First-principles data

DFT (r2SCAN) gives Mg2 S1 Se4 Te1 Zn4 (Cm, monoclinic) a mean bond length at the Se site for 4-fold coordination of 2.501 Å and a mean bond length at the S site for 4-fold coordination of 2.445 Å.
r²SCAN-L predicts that a substitutional Nb impurity at the Ta site (NbTa) in Al3 Rh1 Ta2 (P6_3/mmc, hexagonal) (1 in 12) (remark: doubtful: it includes the strain energy of another functional's geometry) has a substitutional energy of -0.15 eV.
DFT-PBEsol predicts that a (10-10)-cut slab of Ba1 Ga5 (about 8 Å thick, with Al for the outermost Ga) (remark: doubtful) has a DOS within ~0.2 eV of EF of 0.307 states/eV per atom.
DFT-PBEsol predicts that Hf1 In1 Ru4 Sc2 (C2/m, monoclinic) has a DOS within ~0.4 eV of EF of 0.775 states/eV per atom and a mixing enthalpy with respect to R-3m Hf3Ru4In and R-3m Sc3Ru4In of -22.26 meV per atom.
DFT-PBEsol predicts that the Cu2 Ge3 O8(100) surface (C2/m, monoclinic) (4.8 Å film) (remark: not the ground state) has a work function Φ of 6.25 eV.
HISS predicts that the (001) surface of FePTe (P21/c) (11.0 Å film) has a calculated band gap of 0.00 eV.
BEEF-vdW predicts that Ga1 La1 Pd2 (R-3m, rhombohedral) has a DOS within ~0.4 eV of EF of 0.593 states/eV per atom.
EV93 gives Fe4 Ni10 Pd1 Pt1 (P2/m, monoclinic) a net spin moment of 1.22 Bohr magnetons per atom.
DFT (LDA) predicts that a nanosheet of Bi1 Ge1 Sb1 Te4 (Pm, monoclinic) (1 layer) (remark: doubtful) has an electron affinity χ of 5.09 eV.
DFT (r2SCAN) predicts that a neutral missing Cl atom (VCl) in vacancy-ordered double perovskite K2TiCl6 (36-atom cell) has a mean outward relaxation of the nearest neighbours around the defect of 0.211 Å and a maximum host-atom displacement of 0.324 Å.
DFT (LDA) gives Br1 Cl1 Cu2 I4 (Pm, monoclinic) an electron band mass of 1.99 mₑ.
DFT-PBEsol gives In3AlPAs3 (Pmm2) (remark: doubtful: the gap is so narrow that the bands may be inverted) an electron band mass of 0.03 mₑ.
DFT-PBEsol predicts that a neutral Se vacancy (site 2 of 2) in Ge5S2Se2Te (Cm) (30-atom cell, from the pure elements) (remark: doubtful: the cells may differ in a second way, such as a distortion that only some of them made, so their differences needn't come from the stated change) has an E_f of 2.17 eV.
DFT-PBEsol gives ZrNb2VN4 (Imm2) a ΔHf of -1.40 eV/atom.
hybrid DFT (HSE06) gives a substitutional Zn impurity at the Cu site (ZnCu) in Cu1 S1 Tl1 (P4/nmm, tetragonal) (1 in 8) a calculated widest gap in the density of states around EF of 0.327 eV and a calculated ε(lowest unoccupied) − ε(highest occupied) of 0.000 eV.
DFT-PBEsol gives a neutral missing Al atom (VAl) (5-fold site) in Al3 La2 Si1 Zn4 (P-4m2, tetragonal) (40-atom cell) a DOS within ~0.4 eV of EF of 0.334 states/eV per atom.
DFT (r2SCAN) predicts that a neutral H interstitial (H_i) in Al1 Fe1 La2 O6 (R-3, rhombohedral) (40-atom cell) (remark: not the ground state) has a maximum host-atom displacement of 0.369 Å.
r²SCAN+rVV10 predicts that a nanosheet of O3 Sn1 Zr1 (R-3, rhombohedral) (1 layer) has a calculated band gap of 3.46 eV.
hybrid DFT (HSE06) predicts that the (100) surface of Pt2Ni5Ga2 (C2/m) (10.5 Å film) has a calculated band gap of 0.00 eV.
DFT (r2SCAN) gives a substitutional S impurity at the Te site (STe) (site 3 of 3) in Te6 Zr5 (P-3m1, trigonal) (1 in 18) a cell parameter a of 11.79 Å, a lattice parameter c of 7.110 Å, a mean distance between the dopant and its 5 nearest neighbours of 2.739 Å and a ΔV/V (per-atom volumes) of -1.226 %.
DFT-PBEsol gives a substitutional Mn impurity at the Nb site (Mn_Nb) in Al1 Nb2 V3 (P6_3/mmc, hexagonal) (1 in 12) a DOS within ~0.4 eV of EF of 1.035 states/eV per atom, a spin polarization near the Fermi level of -0.69 %, a net spin magnetisation per cell of 0.990 μB and a maximum local spin moment of 2.037 μB.
DFT-PBEsol gives the Ge3 Hf1 Pd3 Sc2(010) surface (Amm2, orthorhombic) (11.6 Å film) a surface energy γ of 1.86 J m-2.
DFT (LDA) gives L12 TaIr3 a DOS within ~0.4 eV of EF of 0.437 states/eV per atom.
optB88-vdW gives the (100) surface of ScRhPtIn (I-4m2) (10.7 Å film) (remark: doubtful: it includes the strain energy of another functional's geometry) a surface energy γ of 1.56 J m-2.